Simulation summary

According to DFT-LDA, ordered Mg0.5Cd0.5Se in Cm has an energy of mixing from CdSe and MgSe in the P63mc structure of 2.655 meV/atom.